Formula, Space group, Theory, Density of states within about 0.2 eV of the Fermi energy [states/eV per atom], Average Fermi velocity [10⁵ m/s], Arithmetic mean of the Voigt and Reuss shear moduli [GPa], E_VRH [GPa], c11 [GPa], c12 [GPa]
CuPt2Sc, I4/mmm, DFT-HSE06, 0.267, 7.831, 71.65, 189.0, 237.7, 131.8